* Cu2OsTaO6 (space group R-3, #148): r2SCANh calculated band gap 0.43 eV
* Zr3Nb2Sn2Si (space group Ima2, #46): DFT-r2SCAN calculated band gap 0.00 eV
* Cu4GeO4 (space group P42/n, #86): DFT-r2SCAN calculated band gap 0.69 eV
* Bi2Ga4O8(O2) (space group P21212, #18): r2SCAN+rVV10 calculated band gap 2.97 eV
* ZrV2O6 (space group Pnma, #62): r2SCAN+U calculated band gap 0.82 eV
* TeSeO4 (space group Pmc21, #26): DFT-HSE06 calculated band gap 4.16 eV
* La2Pd2S5 (space group C2/m): r2SCAN+rVV10 calculated band gap 0.83 eV
* Li2HgZnI4 (space group I-42m, #121): GW (G₀W₀@HSE06) calculated band gap 4.25 eV
* CuCdAlTe3 (space group P222, #16), no spin: r2SCAN+rVV10 calculated band gap 1.21 eV
* KMn4As3 (space group P4/mmm, #123): DFT-HSE06 calculated band gap 1.21 eV
* AuIn3As2Te2 (space group P-42m, #111): DFT-r2SCAN calculated band gap 0.92 eV
* Pt2ZrSe4 (space group C2/m, #12): r2SCAN+rVV10 calculated band gap 0.00 eV
* LiAg2VO4 (space group P21/c, #14): DFT-r2SCAN calculated band gap 1.76 eV
* Cr2Co4P3 (space group P-6, #174): DFT-r2SCAN calculated band gap 0.00 eV
* LaRhS3 (space group Pnma): G0W0 with spin-orbit coupling calculated band gap 1.38 eV
* Na2Mg6(CO3)7 (space group P-3c1): DFT-HSE06 calculated band gap 6.79 eV